{"compound": "Ca2BiZrO6", "space_group": "R3", "method": "r2SCAN", "per-atom electron population of the occupied Bi(6s) states": 1.5, "Bi 6s-band center vs. VBM (occupied states) [eV]": -8.86, "per-atom electron population of the occupied Bi(6p) states": 1.2, "Bi 6p-band center vs. VBM (occupied states) [eV]": -4.81, "per-atom electron population of the occupied Zr(4d) states": 1.8, "Zr 4d-band center vs. VBM (occupied states) [eV]": -3.88}
{"compound": "Ca2AgWO6", "space_group": "P1", "method": "r2SCAN shifted to the HSE06 gap", "direct absorption coefficient at 589 nm [per μm]": 7.2, "η_max of an ideal 0.5 μm thick solar cell (direct transitions only) [%]": 23.5}
{"compound": "Ca(HSeO3)2·H2O", "space_group": "P-1", "system": "at 300 K", "method": "r2SCAN", "κL along c [W/m·K]": 2.2}
{"compound": "ordered AgTe0.5S1.5", "space_group": "Cc", "method": "r2SCAN", "square root of the a-axis mean-square displacement of Ag at 298 K [Å]": 0.188, "root mean square displacement (RMSD) of Ag along the crystallographic b axis at 298 K [Å]": 0.198, "root mean square atomic displacement (Ag, ∥ c, 298 K) [Å]": 0.204, "square root of the a-axis mean-square displacement of Te at 298 K [Å]": 0.133, "root mean square displacement (RMSD) of Te along the crystallographic b axis at 298 K [Å]": 0.118, "root mean square atomic displacement (Te, ∥ c, 298 K) [Å]": 0.135}
{"compound": "Ag2HgGeSe2S2", "space_group": "Fmm2", "method": "r2SCAN+rVV10", "Vzz(Hg) [×10²¹ V/m²]": 15.0, "asymmetry parameter η of the Hg EFG tensor": 0.59, "unsigned quadrupole coupling constant (QCC) of Hg [MHz]": 141, "highest ν_NQR(Hg) [MHz]": 74.4}
{"compound": "Y2CoAu", "space_group": "Amm2", "method": "r2SCAN", "mean spins by Hirshfeld partitioning (Co) [μB]": 1.31}
{"compound": "CoRhTaO6", "space_group": "P42nm", "method": "r2SCAN+U", "Fermi-level density of states g(EF) in the presence of SOC [per eV per atom]": 0.06}
{"compound": "CaMnSnO4", "space_group": "Imma", "method": "r2SCAN + SOC", "m_orb(Mn) for M ∥ c [μ_B]": 0.002, "orbital magnetic moment of manganese with spins along the a axis [μ_B]": 0.001}
{"compound": "GdNpO4", "space_group": "P4/mmm", "method": "r2SCAN", "energy above the convex hull [meV/atom]": 34}
{"compound": "Ca2IrZn3", "space_group": "R-3m", "system": "193Ir Mössbauer parameters", "method": "r2SCAN", "QS(Ir) [mm/s]": -0.37, "Vzz(Ir) [×10²¹ V/m²]": -2.41, "asymmetry parameter η of the Ir EFG tensor": 0.00}
{"compound": "BiMg2O2(PO4)", "space_group": "Pnma", "system": "V on Mg's site, site 4c at 0.41 0.25 0.8", "method": "r2SCAN with HSE06 band edges", "emission FWHM at 300 K for electron capture in charge state +2 [eV]": 0.75}
{"compound": "LaV2O6(IO3)", "space_group": "Pbcm", "system": "vanadium-on-La antisite defect, assuming phase equilibrium with the bulk decomposition products", "method": "r2SCAN with HSE06 band edges", "formation energy (charge +1, Fermi level at VBM) [eV]": 0.85, "formation energy (charge 0, Fermi level at VBM) [eV]": 3.12, "formation energy (charge -1, Fermi level at VBM) [eV]": 6.24}
{"compound": "hexagonal CuS (0001)/scheelite-type CaWO4 (112) interface", "method": "r2SCAN+rVV10 with HSE06 band edges", "remark": "this method failed a lab check: a barrier's change between two metals on one substrate", "Schottky barrier Φn [eV]": 1.90, "Schottky barrier Φp [eV]": 3.68}
{"compound": "MnPt2Cu", "space_group": "I4/mmm", "method": "r2SCAN + SOC", "manganese orbital moment m_orb for the [0 1 −0.82] spin direction [μ_B]": 0.029, "platinum orbital moment m_orb for the [0 1 −0.82] spin direction [μ_B]": -0.014, "orbital magnetic moment of manganese with spins along the a axis [μ_B]": 0.038}
{"compound": "Sr3Fe2SnO9", "space_group": "P-3m1", "method": "r2SCAN", "magnetic Curie temperature [K]": 278, "spin stiffness D [meV Å²]": 45, "exchange stiffness A [pJ/m]": 0.80}
{"compound": "C6H4Ag2N2O5", "space_group": "P21/c", "system": "Cl substitutional on O, defect on 4e at 0.18, 0.52, 0.25, at the chemical potentials of the phases the host would decompose to", "method": "r2SCAN+rVV10 with HSE06 band edges", "remark": "further charges may be stable", "ΔHf (EF = E_VBM + Eg/2) [eV]": 1.09}
{"compound": "Li8PbO6", "space_group": "R-3", "system": "Pb self-interstitial", "method": "r2SCAN with HSE06 band edges", "emission FWHM at 300 K for electron capture in charge state +4 [eV]": 0.64}
{"compound": "BiScSe3", "space_group": "P21/m", "method": "HSE06 + SOC", "intrinsic Seebeck coefficient at 900 K with DOS scattering [μV K⁻¹]": -1}
{"compound": "Pt3Sn (111) on top of matlockite-structured LaOCl (001)", "method": "r2SCAN+rVV10", "interfacial separation [Å]": 2.98}
{"compound": "Hf3Ir2PdAl3", "space_group": "P-62m", "method": "r2SCAN", "Vzz(Hf) [×10²¹ V/m²]": 18.7, "unsigned quadrupole coupling constant (QCC) of Hf [MHz]": 1524, "highest ν_NQR(Hf) [MHz]": 327, "Vzz(Ir) [×10²¹ V/m²]": 45.5, "asymmetry parameter η of the Ir EFG tensor": 0.00}
{"compound": "amorphous Co76Zr13Fe11", "method": "r2SCAN", "remark": "a learned potential made the glass; the density missed its lab check", "mean coordination by solid-angle shells": 12.530, "mean bond length by solid-angle shells [Å]": 2.608}
{"compound": "Hf2Co3Ni", "space_group": "R-3m", "method": "r2SCAN + SOC", "orbital magnetic moment of hafnium with spins along the a axis [μ_B]": -0.029, "orbital magnetic moment of nickel with spins along the a axis [μ_B]": 0.019}
{"compound": "gallium-oxygen glass (40 at.% Ga and 60 at.% O)", "system": "Cu substitutional on Ga, Δμ_Cu = 0 (fcc Cu), Δμ_Ga = 0 (α-Ga), EF − E_VBM = 0, site average", "method": "r2SCAN", "remark": "the same calculation in HSE06 failed its lab check; a learned potential made the glass", "defect formation enthalpy in charge state 0 [eV]": 4.19, "defect formation enthalpy in charge state -1 [eV]": 5.38, "defect formation enthalpy in charge state -2 [eV]": 8.44}
{"compound": "cubic BeS (110) grown on cubic SiC2N4 (110)", "method": "r2SCAN+rVV10", "closest atomic contact across the interface [Å]": 3.36}